a-SiO2 with a surface OH coverage of 4.1 per nm², reaction Mo(cht)(CO)3 → Mo(cht)(CO)2* + CO (Mo(cht)(CO)3 = tricarbonyl(cycloheptatriene)molybdenum), at a gas pressure of 10 Pa, in a 1.45 nm² simulation cell
functional: transition-state theory on optB88-vdW//r²SCAN+rVV10
remark: r2SCAN+rVV10 missed its lab check on sticking probabilities; one patch of a glass that a learned potential made; the slab has a lower form
log10 of the site-normalized net reaction rate in s⁻¹ at 150 °C, with competing channels neglected: -7.3
log10 of the site-normalized net reaction rate in s⁻¹ at 250 °C, with competing channels neglected: -5.8
log10 of the site-normalized net reaction rate in s⁻¹ at 350 °C, with competing channels neglected: -5.0
log10 of the site-normalized net reaction rate in s⁻¹ at 450 °C, with competing channels neglected: -4.5

a-HfO2 with a surface OH coverage of 6.7 per nm², reaction O-H* + HfCp(NMe2)3 → O-Hf(C5H5)(NMe2)2* + HNMe2 (HfCp(NMe2)3 = (cyclopentadienyl)tris(dimethylamido)hafnium) at a full inhibitor layer of butanethiol (bound by BuSH + OH* → C4H9S* + H2O; 3.3 per nm²), at a gas pressure of 10 Pa, in a 1.19 nm² simulation cell
functional: transition-state theory on optB88-vdW//r²SCAN+rVV10
remark: not checked against measurements; one patch of a glass that a learned potential made; with estimated vibrations
log10 of the site-normalized net reaction rate in s⁻¹ at 150 °C, with competing channels neglected: -8.8
log10 of the site-normalized net reaction rate in s⁻¹ at 250 °C, with competing channels neglected: -7.8
log10 of the site-normalized net reaction rate in s⁻¹ at 350 °C, with competing channels neglected: -7.7

a-Si3N4 surface bearing 4.3 NH2 groups and 4.3 NH groups per nm², reaction [C11H19O2]* + MoCl5 → Cl* + [C11H19O2]MoCl4 at a full inhibitor layer of 2,2,6,6-tetramethyl-3,5-heptanedione (enol) (bound by Hthd + NH2* → C11H19O2* + NH3; 1.7 per nm²), at a gas pressure of 10 Pa, in a 1.16 nm² simulation cell
functional: transition-state theory on rev-vdW-DF2//r²SCAN+rVV10
remark: not checked against measurements; a structure isn't fully relaxed; from a constrained structure, not a true saddle; its edge-sharing tetrahedra may be unusually reactive; its electronic state is in doubt; one patch of a glass that a learned potential made; the final products' energy is unknown; the slab has a lower form; with estimated vibrations
log10 of the site-normalized net reaction rate in s⁻¹ at 250 °C, with competing channels neglected: -46.3
log10 of the site-normalized net reaction rate in s⁻¹ at 400 °C, with competing channels neglected: -36.4
log10 of the site-normalized net reaction rate in s⁻¹ at 550 °C, with competing channels neglected: -30.1

bare Ru(0001), reaction Ru(EtCp)2 → C14H17Ru* + H* (by C-H scission; Ru(EtCp)2 = bis(ethylcyclopentadienyl)ruthenium) at a full inhibitor layer of N,N-dimethylaniline (bound by PhNMe2 → C8H10N* + ½ H2; 1.9 per nm²), less one molecule per cell,, 1.57 nm² cell, gas at 10 Pa
functional: transition-state theory on optB88-vdW//r²SCAN+rVV10
remark: not checked against measurements; assumes that the H is carried off; from a constrained structure, not a true saddle; with estimated vibrations
log10 of the site-normalized net reaction rate in s⁻¹ at 150 °C, with competing channels neglected: 4.2
log10 of the site-normalized net reaction rate in s⁻¹ at 250 °C, with competing channels neglected: 4.1
log10 of the site-normalized net reaction rate in s⁻¹ at 350 °C, with competing channels neglected: 4.1

clean Cu(111), reaction C2H5S* → C2H5* + S* at a full inhibitor layer of ethanethiol (bound by EtSH → C2H5S* + ½ H2; 6.1 per nm²), cell footprint 1.48 nm²
functional: transition-state theory on optB88-vdW//r²SCAN+rVV10
remark: r2SCAN+rVV10 missed its lab check on layers' densities and losses; a higher saddle may lie on the way; a surface atom is also pulled from its site; the product can fall back, so it assumes a further step that takes 1 s; the products may lie far above their lowest places
log10 of the site-normalized net reaction rate in s⁻¹ at 150 °C, with competing channels neglected: -5.2
log10 of the site-normalized net reaction rate in s⁻¹ at 250 °C, with competing channels neglected: -4.2
log10 of the site-normalized net reaction rate in s⁻¹ at 350 °C, with competing channels neglected: -3.5
log10 of the site-normalized net reaction rate in s⁻¹ at 450 °C, with competing channels neglected: -3.1

a-Al2O3 with a surface OH coverage of 7.2 per nm², reaction O-[C3H9Si]* + Mo(NtBu)2(NMe2)2 → O-Mo(NtBu)2(NMe2)* + [C3H9Si]NMe2 (Mo(NtBu)2(NMe2)2 = bis(tert-butylimido)bis(dimethylamido)molybdenum) at a full inhibitor layer of (dimethylamino)trimethylsilane (bound by SiMe3(NMe2) + H* → SiC3H9* + C2H7N; 2.7 per nm²), at a gas pressure of 10 Pa, in a 1.11 nm² simulation cell
functional: transition-state theory on r²SCAN+rVV10
remark: not checked against measurements; crowded by its periodic images; one patch of a glass that a learned potential made; the slab has a lower form; with estimated vibrations
log10 of the site-normalized net reaction rate in s⁻¹ at 150 °C, with competing channels neglected: -22.5
log10 of the site-normalized net reaction rate in s⁻¹ at 250 °C, with competing channels neglected: -19.3
log10 of the site-normalized net reaction rate in s⁻¹ at 350 °C, with competing channels neglected: -17.1

bare W(110), reaction MoCp2H2 → MoH(C5H5)2* + H* (MoCp2H2 = bis(cyclopentadienyl)dihydridomolybdenum) at a full inhibitor layer of (dimethylamino)trimethylsilane (bound by SiMe3(NMe2) → SiC5H14N* + ½ H2; 2.0 per nm²), less one molecule per cell,, 1.48 nm² cell, gas at 10 Pa
functional: transition-state theory on rev-vdW-DF2//r²SCAN+rVV10
remark: not checked against measurements; assumes that the H is carried off; from a constrained structure, not a true saddle; with estimated vibrations
log10 of the site-normalized net reaction rate in s⁻¹ at 150 °C, with competing channels neglected: 4.2
log10 of the site-normalized net reaction rate in s⁻¹ at 250 °C, with competing channels neglected: 4.2
log10 of the site-normalized net reaction rate in s⁻¹ at 350 °C, with competing channels neglected: 4.1

bare TiN(100), reaction ZrCl4 → ZrCl3* + Cl* at a full inhibitor layer of butanethiol (bound by BuSH → C4H9S* + ½ H2; 5.6 per nm²), 1.78 nm² cell, gas at 10 Pa
functional: transition-state theory on optB88-vdW//r²SCAN+rVV10
remark: not checked against measurements; from a constrained structure, not a true saddle; other bonds change too; the inhibitors move aside, over an unknown barrier; the reference layer relaxed to a lower form; the top may be a constrained point on the way into the layer; with estimated vibrations
log10 of the site-normalized net reaction rate in s⁻¹ at 150 °C, with competing channels neglected: -32.3
log10 of the site-normalized net reaction rate in s⁻¹ at 250 °C, with competing channels neglected: -26.1
log10 of the site-normalized net reaction rate in s⁻¹ at 350 °C, with competing channels neglected: -21.9